Computed values

TaSe2 (R-3m) by rVV10 → computed band gap 0.00 eV [experimental value: TaSe2 (phase not stated): band gap = 0 eV (a metal, no gap)]
PtPdSe2O6 (P-1), uniaxial [001] strain of -3%, laterally clamped by B1WC → computed band gap 2.33 eV
Bi2Sc6SbTe3 (C2/m), -4.5% biaxial strain parallel to (001), zero out-of-plane strain by HSE12s+SOC → computed band gap 0.00 eV
MgScIr4 (F-43m), +1% uniaxial strain along [111], other dimensions held by HSE12s+SOC → computed band gap 0.00 eV
In5N2PAs2 (R3m) by GGA-PBEsol → computed band gap 0.00 eV
C22H14N2 (P21/c), at 1.5 GPa by HSE06+D3(BJ) → computed band gap 2.75 eV
Al2Se3 (Pna21), at 3 GPa by PBE0 → computed band gap 2.49 eV [experimental value: Al2Se3 (wurtzite, P63mc) at ambient pressure: band gap = 3.1 eV (298 K)]
Sc4GeSe3 (P2/c), (001) biaxial strain, ε = -3% by GGA-PBEsol → computed band gap 0.00 eV
TaS2 (Pa-3) by HSE12s → computed band gap 0.00 eV
MnSeO5 (C2/c) by HSE06 hybrid DFT → computed band gap 1.63 eV
SrHfO3 (R-3c) by r2SCAN meta-GGA → computed band gap 4.69 eV [experimental value: SrHfO3 (cubic perovskite, Pm-3m): band gap = 6.1 eV]
NbFeF6 (Fm-3m), at 4.5 GPa by r2SCAN meta-GGA (remark: doubtful: the run may have ended in a false, metastable or unconverged electronic or spin state) → computed band gap 0.00 eV